Calculated properties

## Al4PtCuCo2 (P1), -0.8% strain applied along the [001] axis
PET-OMAD-S (machine-learned potential) results
E_strain: 0.550 meV per atom
σ (uniaxial, tension positive): -1.707 GPa

## NbW2Si6 (Fmmm), -2% uniaxial strain along [001]
CHGNet 0.3.0 (machine-learned potential) results
E_strain: 1.934 meV per atom
σ (uniaxial, tension positive): -2.150 GPa

## AlN (P63/mmc), +1.5% uniaxial strain along [11-20], other dimensions held
PET-MAD-S 1.6 (machine-learned potential) results
E_strain: 3.337 meV per atom
σ (uniaxial, tension positive): 8.230 GPa

## Al3PAs2 (I-4m2), +0.75% strain applied along the [100] axis
GFN1-xTB (tight binding) results
E_strain: 0.327 meV per atom
σ (uniaxial, tension positive): 0.637 GPa